Relaxed structures from a DFT study of a free-standing 0.61 nm thick (11-20) film of Cu2Al3 (P-3m1); 3 atomic layers

They can include metastable forms, forms that only their symmetry keeps from distorting, and reference structures, such as a clean host or a free molecule. Many lattices were held, and may come from another functional.

A film (9 Al and 6 Cu atoms), relaxed in PBEsol:
15
Lattice="4.9895 0 0 0 7.0949 0 0 0 19.1" pbc="T T F"
Al 0 0 7.317
Al 1.766 2.361 7.476
Cu 4.271 2.385 7.507
Cu 0.718 4.71 7.507
Al 3.224 4.734 7.476
Cu 0.722 1.119 9.55
Al 3.215 1.196 9.55
Al 0 3.547 9.55
Al 1.775 5.899 9.55
Cu 4.267 5.976 9.55
Al 1.766 2.361 11.624
Cu 4.271 2.385 11.593
Cu 0.718 4.71 11.593
Al 3.224 4.734 11.624
Al 0 0 11.783

A film (9 Al and 6 Cu atoms), relaxed in r2SCAN:
15
Lattice="4.9895 0 0 0 7.0949 0 0 0 19.1" pbc="T T F"
Al 0 0 7.33
Al 1.76 2.365 7.489
Cu 4.264 2.382 7.511
Cu 0.726 4.713 7.511
Al 3.23 4.73 7.489
Cu 0.734 1.123 9.55
Al 3.22 1.195 9.55
Al 0 3.547 9.55
Al 1.77 5.9 9.55
Cu 4.256 5.972 9.55
Al 1.76 2.365 11.611
Cu 4.264 2.382 11.589
Cu 0.726 4.713 11.589
Al 3.23 4.73 11.611
Al 0 0 11.77
